First-principles data

LDA gives TaWSSe₃ in P3m1, no. 156 ((0001) biaxial strain, ε = +1.5%) a D(E) averaged from about 0.2 eV below to about 0.2 eV above EF of 0.441 states/eV per atom.
PBEsol gives TaSiC₂ in P3m1, no. 156 (-3.6% strain along the [0001] axis, no transverse cell relaxation) a D(E) averaged from about 0.2 eV below to about 0.2 eV above EF of 0.236 states/eV per atom, an energy relative to the unstrained structure of 20.96 meV atom⁻¹ and an applied uniaxial stress (σ > 0 for tension) of -15.51 GPa.
PBE predicts that Ti₅Al₂C₃ MAX phase (+1% strain along the [0001] axis, no transverse cell relaxation) has a D(E) averaged from about 0.2 eV below to about 0.2 eV above EF of 0.324 states/eV per atom, an energy relative to the unstrained structure of 1.165 meV atom⁻¹ and an applied uniaxial stress (σ > 0 for tension) of 2.762 GPa.
LDA predicts that Hf₂Rh in I4/mcm, no. 140 ((100) biaxial strain, ε = -1%) has a D(E) averaged from about 0.2 eV below to about 0.2 eV above EF of 1.232 states/eV per atom.
LDA gives ordered SnS₀.₂₅Se₀.₅Te₀.₂₅ in Pm, no. 6 (at the lattice parameters of Ge₄SSe₂Te) a D(E) averaged from about 0.2 eV below to about 0.2 eV above EF of 0.083 states/eV per atom.
optB86b-vdW gives CoMoSi2 in P4/mmm a D(E) averaged from about 0.2 eV below to about 0.2 eV above EF of 0.729 states/eV per atom and an average Fermi velocity of 3.873 10⁵ m/s.
rev-vdW-DF2 gives a nanosheet of GeSb₂S₄ (at the lattice parameters of GeSb₂Se₄) (remark: doubtful) a D(E) averaged from about 0.2 eV below to about 0.2 eV above EF of 0.137 states/eV per atom.
r2SCAN gives a nanosheet of NbSSe (+0.5% equibiaxial in-plane strain) a D(E) averaged from about 0.2 eV below to about 0.2 eV above EF of 0.935 states/eV per atom.
PBEsol gives CoNi3 in P4/mmm a D(E) averaged from about 0.2 eV below to about 0.2 eV above EF of 1.550 states/eV per atom, an average Fermi velocity of 1.858 10⁵ m/s, a spin polarization near the Fermi level of -78.34 % and a maximum site-projected spin moment of 1.760 μ_B. As measured, CoNi3 (Fm-3m) has an ordered moment of 1.9 μB (for Co, neutron diffraction).
PBEsol predicts that a nanosheet of ordered ZrTa₀.₅Nb₀.₅S₂Se₂ (+1.5% equibiaxial in-plane strain) (remark: doubtful) has a D(E) averaged from about 0.2 eV below to about 0.2 eV above EF of 0.483 states/eV per atom.
MS2 predicts that Ni2GeSi in P21/m (at 7.5 GPa) has a D(E) averaged from about 0.2 eV below to about 0.2 eV above EF of 0.260 states/eV per atom.
r2SCAN gives AgCu₂Au in P3m1, no. 156 ((101̄0) biaxial strain, ε = -2.4%) a D(E) averaged from about 0.2 eV below to about 0.2 eV above EF of 0.273 states/eV per atom and an average Fermi velocity of 11.86 10⁵ m/s.
PBEsol predicts that ordered Ta₀.₂₅Nb₀.₇₅N in Pmm2, no. 25 ((001) biaxial strain, ε = -1.5%) has a D(E) averaged from about 0.2 eV below to about 0.2 eV above EF of 0.196 states/eV per atom, an energy relative to the unstrained structure of 10.82 meV atom⁻¹ and an average in-plane normal stress (+ tensile, − compressive) of -11.29 GPa.
r2SCAN predicts that Nb₂SiN in P4/mmm, no. 123 (shear strain of +2.25% between the [110] and [001] directions) has a D(E) averaged from about 0.2 eV below to about 0.2 eV above EF of 0.577 states/eV per atom, an average Fermi velocity of 5.801 10⁵ m/s, an energy relative to the unstrained structure of 1.681 meV atom⁻¹ and a stress in shear of 1.728 GPa.
PBE+D3 predicts that SrHg in Pm-3m (on the lattice of CaHg) has a D(E) averaged from about 0.2 eV below to about 0.2 eV above EF of 0.530 states/eV per atom, an average Fermi velocity of 7.092 10⁵ m/s, a Hill-averaged shear modulus GH of 28.87 GPa, an isotropic Young's modulus in the Voigt–Reuss–Hill (VRH) scheme of 75.66 GPa, an elastic constant C11 of 90.81 GPa and an elastic constant C12 of 54.28 GPa.
PBE+SOC predicts that Si₃CGe₂ in Imm2, no. 44 ((001) in-plane biaxial strain of +4.5%, no out-of-plane cell relaxation) has a D(E) averaged from about 0.2 eV below to about 0.2 eV above EF of 0.077 states/eV per atom.
PBEsol predicts that Ru₄Co₃Ni in P4/mmm, no. 123 has a D(E) averaged from about 0.2 eV below to about 0.2 eV above EF of 1.638 states/eV per atom, a spin polarization near the Fermi level of -35.59 % and a maximum site-projected spin moment of 1.430 μ_B.
PBE gives Y₂GaPb₂As in Amm2, no. 38 (at the lattice parameters of Y₂GaSn₂As) a D(E) averaged from about 0.2 eV below to about 0.2 eV above EF of 0.388 states/eV per atom.
PBE predicts that Ti₂TaAl₃ in Pmmm, no. 47 ((100) in-plane biaxial strain of +3%, no out-of-plane cell relaxation) has a D(E) averaged from about 0.2 eV below to about 0.2 eV above EF of 0.685 states/eV per atom, an energy relative to the unstrained structure of 27.56 meV atom⁻¹ and an average in-plane normal stress (+ tensile, − compressive) of 7.996 GPa.
LDA predicts that ordered Zr₀.₅Ti₀.₅Cl₃ in P3̄1m, no. 162 has a D(E) averaged from about 0.2 eV below to about 0.2 eV above EF of 0.556 states/eV per atom, a spin polarization near the Fermi level of 78.05 % and a maximum site-projected spin moment of 0.422 μ_B.
r2SCAN gives LuNi2Si2 in I4/mmm (-3% biaxial strain in the (001) plane, other dimensions held) a D(E) averaged from about 0.2 eV below to about 0.2 eV above EF of 0.607 states/eV per atom, an energy relative to the unstrained structure of 28.98 meV atom⁻¹ and an average in-plane normal stress (+ tensile, − compressive) of -11.19 GPa.
LDA gives Sc2V2GeSi in P4mm (-2% uniaxial strain along [100]) a D(E) averaged from about 0.2 eV below to about 0.2 eV above EF of 1.092 states/eV per atom and a maximum site-projected spin moment of 0.000 μ_B.
WC gives a nanosheet of CoBr₂ a D(E) averaged from about 0.2 eV below to about 0.2 eV above EF of 1.669 states/eV per atom, a spin polarization near the Fermi level of -83.96 % and a maximum site-projected spin moment of 2.385 μ_B.
r2SCAN predicts that RuCoNiSi₆ in I4mm, no. 107 has a D(E) averaged from about 0.2 eV below to about 0.2 eV above EF of 0.325 states/eV per atom.
PBE+D3(BJ) predicts that PbPtS₄ in P3̄m1, no. 164 has a D(E) averaged from about 0.2 eV below to about 0.2 eV above EF of 0.174 states/eV per atom, a Hill-averaged shear modulus GH of 21.19 GPa, an isotropic Young's modulus in the Voigt–Reuss–Hill (VRH) scheme of 55.51 GPa, an elastic constant C11 of 153.3 GPa, an elastic constant C12 of 52.89 GPa and an elastic constant C13 of 30.75 GPa.
WC predicts that TiCoCuAl in P4mm, no. 99 has a D(E) averaged from about 0.2 eV below to about 0.2 eV above EF of 0.697 states/eV per atom and an average Fermi velocity of 3.023 10⁵ m/s.
WC gives ordered Ta₀.₅Nb₀.₅Al₃ in P4/mmm, no. 123 ((001) biaxial strain, ε = +0.5%) a D(E) averaged from about 0.2 eV below to about 0.2 eV above EF of 0.132 states/eV per atom.
r2SCAN predicts that NbWAs₂P₂ in Cm, no. 8 (+3% strain along the [001] axis, no transverse cell relaxation) has a D(E) averaged from about 0.2 eV below to about 0.2 eV above EF of 0.457 states/eV per atom, an energy relative to the unstrained structure of 12.13 meV atom⁻¹ and an applied uniaxial stress (σ > 0 for tension) of 7.685 GPa.
r2SCAN predicts that TiCrN2 in P3m1 has a D(E) averaged from about 0.2 eV below to about 0.2 eV above EF of 0.554 states/eV per atom, an average Fermi velocity of 3.568 10⁵ m/s, a spin polarization near the Fermi level of 3.99 % and a maximum site-projected spin moment of 2.686 μ_B.
LDA predicts that SbVSe₄ in P6̄m2, no. 187 (+1% strain along the [112̄0] axis, no transverse cell relaxation) has a D(E) averaged from about 0.2 eV below to about 0.2 eV above EF of 0.514 states/eV per atom, a spin polarization near the Fermi level of -30.00 % and a maximum site-projected spin moment of 0.994 μ_B.
PBEsol gives CuAl4 in Ccce (on the lattice of PtAl4) (remark: doubtful: the k-mesh, or the interpolation on it, may be too coarse) a D(E) averaged from about 0.2 eV below to about 0.2 eV above EF of 0.311 states/eV per atom.
r²SCAN+D3(BJ) predicts that TiTaNb2N4 in P3m1 has a D(E) averaged from about 0.2 eV below to about 0.2 eV above EF of 0.261 states/eV per atom.